Computed values

Task: estimate the r2SCAN result for a neutral Mo vacancy (next to 6 Se) in WMo3Se7Te (Pm) (24-atom cell, from the pure elements) (remark: doubtful: it includes the strain energy of another functional's geometry).
Answer: energy of formation 5.1 eV

Task: estimate the PBEsol result for the neutral phosphorus vacancy (VP) (site 1 of 4) in Ta3NbP4 (Pmm2, no. 25) (pure-element reservoirs, 32-atom supercell).
Answer: energy of formation 4.5 eV

Q: What does PET-OMat-S (machine-learned potential) give for the neutral zirconium vacancy (VZr) in HfZrN2 (Pmmn, no. 59) (pure-element reservoirs, 32-atom supercell)?
A: The energy of formation is 3.6 eV.

Task: estimate the BLYP result for the neutral zinc vacancy (VZn) in Sc2ZnAl3 (Pmm2, no. 25) (pure-element reservoirs, 36-atom supercell) (remark: doubtful: it includes the strain energy of another functional's geometry).
Answer: energy of formation 1.1 eV